F_O defect in a-Ga-Zn-O (Ga/Zn = 5/1), at an O site originally bonded to Ga at 1.87 Å, Ga at 1.93 Å, Ga at 1.95 Å, Fermi level at the conduction band minimum, against ½F2 and ½O2 by HSE06 (relaxed in HSE06) (remark: a learned potential made the glass; not checked against measurements; one site in one model) => formation energy at charge -1 0.09 eV
amorphous SiO2 with 4.1 OH per nm², reaction [C4H9O3P]H* + Ru(EtCp)(dmpd) → [C4H9O3P]Ru(EtCp)* + Hdmpd (Ru(EtCp)(dmpd) = (2,4-dimethylpentadienyl)(ethylcyclopentadienyl)ruthenium) at a full inhibitor layer of butylphosphonic acid (bound by BuPO3H2 + OH* → PC4H10O3* + H2O; 3.4 per nm²), less one molecule per cell,, 1.45 nm² cell by HSE06-D3(BJ)//r2SCAN+rVV10 (remark: not checked against measurements; one patch of a glass that a learned potential made; the slab has a lower form) => reaction energy before product desorption, relative to the separated reactants -0.91 eV, overall reaction energy, separated reactants to separated products 0.73 eV
AlH(CH2CHCH2)* → Al(CH2CHCH2)* + H* on Al/Rh-terminated RhAl(110) by rev-vdW-DF2 (remark: this method puts whole depositions too far uphill) => reaction energy at infinite separation of the adsorbed species -0.08 eV
gas-phase reaction Zn(C2H5)I → Zn(C2H5) + I by a collision-limit estimate on CCSD(T)//PBE0-D3(BJ) with Lindemann falloff (remark: not checked against measurements) => log k upper limit (base 10, k in s⁻¹) at 300 °C and 100 Pa N2 -14.3
lead zirconate titanate 50/50 (space group R3m), Mo on the Pb site, on the 3a site with 9 O neighbours at a mean 2.77 Å by HSE (remark: a lower state may be missing; the carriers may be the host's own; a charge may not be stable; a further charge may be stable) => minimum stable charge state -4 e
an extra Ni atom in amorphous CaMgSi2O6, charge +1, Fermi level at mid-gap, mean over cells' lowest sites by r2SCAN+rVV10 on r2SCAN geometries (remark: not checked against measurements; a learned potential made the glass) => incorporation energy with respect to bulk Ni 1.28 eV, solution energy with a gas-phase Ni atom as reference -3.57 eV
(Ge, Ti) co-doped monoclinic Hf0.5Zr0.5O2 (P21/c) with 6.25% Ge and 6.25% Ti on the cation sites, stress-free, one quasi-random Hf14Zr14Ge2Ti2O64 cell by HSE => ⟨ε^S⟩, static relative permittivity 20.5, lowest principal static dielectric constant at constant strain 17.1, middle eigenvalue of the static dielectric tensor at fixed strain 21.6, largest principal low-frequency dielectric constant, clamped (fixed strain) 23.0
gas-phase reaction Nb(NMe2)5 → NbH(NMe2)4 + MeN=CH2 by r2SCAN-D4//PBE0-D3(BJ) (remark: not checked against measurements) => ΔH_rxn at 298 K 164.0 kJ/mol
wurtzite gallium(III) nitride, Ge on the N site, charge +1, spin 1, about C3v symmetry, nucleus: Ga with 3 N at 1.94 Å and 1 Ge at 2.26 Å, 2.26 Å from the atom with the most spin by HSE (remark: the isotropic part lacks core polarization) => isotropic hyperfine parameter a(⁶⁹Ga) -58.3 MHz, axial hyperfine coupling constant b of ⁶⁹Ga (with A∥ = a + 2b) -1.93 MHz
amorphous In-Ga-Zn oxide (In:Ga:Zn = 10:1:1), O atom (bonded to 3 In and 1 Zn; 2.44 Å from the defect) at interstitial H (charge +1; as a hydroxyl; nearest metals Zn at 2.2 Å, In at 2.5 Å, In at 2.6 Å, In at 2.7 Å and In at 2.9 Å) by HSE06 on r2SCAN geometries (remark: such values missed their lab check; a learned potential made the glass) => C_Q(¹⁷O) 3.23 MHz
theta-Al2O3 (space group C2/m), vacancy of Al, charge +2, spin 3/2, on the Al site with 4 O at a mean 1.77 Å, about C1 symmetry, nucleus: O with 3 Al at 1.80 to 1.96 Å, 2.98 Å from the atom with the most spin by r2SCAN on HSE06 geometries (remark: a lower, rearranged state exists; the state is in doubt; the ground state is unsure; in a test radical the isotropic part was over 25% off the all-electron value) => ¹⁷O A_iso -21.4 MHz, electron–nuclear dipolar coupling constant T for ¹⁷O (A∥ = A_iso + 2T) -25.3 MHz
Si(100)-(2×1):H with one H bonded to each Si of every dimer, band of the antisymmetric C-H stretch of CH3 bonded to N (the higher in wavenumber of 2 such; one mode per cell) at the reacting site after the step Si-H* + Hf(NEtMe)4 → Si-Hf(NEtMe)3* + HNEtMe, 1.2 nm² cell by GGA-PBEsol (remark: the product may have lower forms) => average length of the stretching bonds 1.104 angstrom
indium(III) nitride (space group P63mc), Bi_N at the (10-10) IDB* inversion domain boundary, charge 0 by PBEsol on r2SCAN geometries (remark: not checked against measurements) => segregation energy at the site closest to the fault plane (negative = bound) 0.082 eV, ΔE_seg (most favorable site near the fault, negative = segregation favored) -0.028 eV
boron incorporated at one aluminum lattice site in the surface plane of Al-terminated gamma-phase TiAl(110), indices of the four-atom cell by r2SCAN+rVV10 on rescaled rev-vdW-DF2 geometries (remark: the same calculation in rev-vdW-DF2 missed its lab check on pure metals; the slab may have a lower magnetic state) => substitution energy E_sub with BH3 gas minus 3/2 H2 as the B reservoir and solid Al as the Al reservoir 0.05 eV, E_segr from a like site at 5.5 Å depth to this site (negative if exothermic) -0.64 eV
gas-phase reaction BF3 + NH3 → BF2(NH2) + HF by ωB97M(2)//PBE0-D3(BJ) (remark: not checked against measurements) => ΔH_rxn at 298 K 21.6 kJ/mol
bare (100)-oriented copper surface, ordered monolayer of the thiol C12H10S (R-SH → RS* + ½ H2, R = biphenyl-4-yl), 4.51 molecules per nm², 2 per cell by rev-vdW-DF2 (remark: this kind of calculation missed its lab check; without the metal adatoms that real thiolates bind; such changes were mostly too negative) => WF shift vs. uncoated substrate -1.34 eV
wurtzite AlN doped with 16.7% La on the cation sites, (0001) film at -2% biaxial strain, one quasi-random Al40La8N48 cell by r2SCAN+rVV10 => cell volume normalized per cation site 23.05 Å³, ratio of lattice constants c/a 1.655, average internal parameter u 0.3766, (σxx + σyy)/2 with z along the plane normal, tensile positive -7.4 GPa
gas-phase dissociation Ir(hfac)(CO) → Ir(CO) + hfac, hfac: hexafluoroacetylacetonato by r2SCAN-D4//ωB97X-D3(BJ) (remark: not checked against measurements) => BDE(0 K) 3.90 eV
Zr–N bond scission in Zr(OH)3-NHZr(OH)3 (oxidized Zr nitride surface cluster) by aqueous HF in the presence of H3O⁺, 3 further explicit waters, etchant at 1 mol/L, its parts already together, a path on which the metal first binds the new group by LC-ωPBE-D3(BJ)/SMD//B3LYP-D4 (remark: this method missed its lab check; no saddle was found, so a constrained structure stands in for it; includes the metal's uptake of water; the metal may hold too few waters; forms with a further bridge, which can be much lower, were left out) => Gibbs energy at 25 °C of the second transition state, where the zirconium–nitrogen bond breaks, referenced to infinitely separated reactants -164.8 kJ/mol
the gas-phase dissociative electron attachment e⁻ + IrCl2Br → IrCl2⁻ + Br by r2SCAN-D4//ωB97X-D3(BJ) (remark: not checked against measurements) => Eth (thermochemical, 0 K) -0.59 eV
N_O defect in a-Ga-Zn-O (Ga/Zn = 1/1), at an O site originally bonded to Ga at 1.79 Å, Zn at 1.90 Å, Zn at 1.95 Å by HSE06 (relaxed in HSE06) (remark: a learned potential made the glass; not checked against measurements, and a related check on crystals missed; one site in one model; includes a lasting rearrangement of the glass) => effective electron correlation energy (U) 0.30 eV
a-InGaZnO4 (low density, 5.24 g/cc), O atom (bonded to 1 In, 1 Ga and 1 Zn; 3.55 Å from the defect) at an O vacancy (charge 0; the missing O was bonded to 2 Ga and 1 Zn; nearest metals Ga at 1.5 Å, Ga at 1.6 Å, Zn at 1.9 Å, Zn at 3.1 Å and Ga at 3.7 Å) by LAK on r2SCAN geometries (remark: such values missed their lab check; a learned potential made the glass) => C_Q(¹⁷O) 4.38 MHz
CSL Σ3 asymmetric tilt grain boundary (441)/(225), common axis [1-10], in fcc silver by GGA-PBEsol (remark: not checked against measurements) => work of separation into two free surfaces 2.10 J/m^2
the reaction N(CH3)2* + NH3* → HN(CH3)2* + NH2* on Mo/N-terminated β-Mo2N(001) by rev-vdW-DF2 (remark: this method missed its lab check; the program warned about an electronic state) => ETS − EIS, with the reactants adsorbed separately as the initial state 0.15 eV
cobalt disilicide (space group Fm-3m), P randomly substituted for Si, 2.9 per 100 lattice sites, or 4% of the Si sites by GGA-PBEsol => g(EF), electronic density of states per atom at the Fermi level 0.30 states/(eV atom)
amorphous Si3N4 with 4.3×10¹⁴ cm⁻² NH2 and 4.3×10¹⁴ cm⁻² NH, MoCl5 adsorbed on a full inhibitor layer of butanoic acid (bound by nPrCOOH + NH2* → C4H7O2* + NH3; 4.3 per nm²), less one molecule per cell,, 1.16 nm² cell by rev-vdW-DF2//r2SCAN+rVV10 (remark: not checked against measurements; one patch of a glass that a learned potential made; the slab has a lower form) => non-dissociative adsorption energy (negative if bound) -0.84 eV
missing oxygen atom in amorphous In-Ga-Zn oxide with In, Ga and Zn in the atomic ratio 1:2:1, 171-atom sample no. 1 by r2SCAN + transition-state theory (remark: a learned potential made the glass; not checked against measurements) => activation energy Ea for diffusion of the defect with charge +2 between 100 and 400 °C 1.63 eV, log10 of the Arrhenius prefactor of the diffusivity in cm²/s for charge +2 between 100 and 400 °C -0.1
first intermediate in the aqueous cleavage of the Si-Si bond of SiH(SiH3)F-SiH3 (a cluster model of silicon) by OH⁻, 3 further explicit waters, etchant at 1 mol/L, associative path; at this point: adduct by ωB97M-V/SMD//B3LYP-D4 => Si-Si WBO (bond to leaving group) 0.95, intrinsic atomic orbital partial charge on the central silicon atom 0.75 e, IAO charge q(Si) of the leaving atom 0.34 e, Wiberg bond index of the newly formed Si–O bond 0.52
t-phase Hf0.5Zr0.5O2 (P42/nmc) with 6.25% Al (cation-site basis) and 1.56% compensating O vacancies (O-site basis), clamped to the polar phase's (111) plane at +3% biaxial strain, in its own lowest orientation, one quasi-random Hf15Zr15Al2O63 cell by r2SCAN+rVV10 (remark: the tetragonal cell is distorted, and is tetragonal only on average) => ECN of O 3.1, mean O bond length 2.106 angstrom
splitting of SiFN(CH3)2* into N(CH3)2* + SiF* on the mixed nickel/silicon-terminated NiSi(111) surface by rev-vdW-DF2 (remark: not checked against measurements; the surface itself rearranges) => reaction energy at infinite separation of the adsorbed species -0.18 eV
clean Ge(001)-(2×1) surface, reaction Si3H8(g) → Si2H5* + SiH3* (dissociative adsorption; the two halves go to facing atoms of two dimer rows) at whichever two nearby dimer atoms give the lowest path (bare Ge and bare Ge), 2.56 nm² cell by r2SCAN+rVV10 (remark: this method missed its lab check on barriers) => barrier height referenced to the adsorbed state 0.53 eV, ETS − E(separated reactants) -0.14 eV, energy barrier of the reverse step 1.49 eV, overall energy barrier (largest rise from any state to a later one) 0.53 eV
Ru(dmbd)(CO)3 adsorbed on Ru(0001) precovered with 1.3 dmbd per nm², 1.59 nm² cell, dmbd: 2,3-dimethylbutadiene by rev-vdW-DF2 (remark: a ligand is bound by another atom than usual) => shortest Ru_ads–Ru_surf distance 2.63 angstrom, minimum bond length from adsorbed-species carbon to surface ruthenium 2.03 angstrom, minimum bond length from adsorbed-species oxygen to surface ruthenium 2.27 angstrom, longest intra-adsorbate Ru-C bond length 2.29 angstrom, longest intra-adsorbate C-C bond length 1.51 angstrom, internal Ru-O bond length of the adsorbate 2.33 angstrom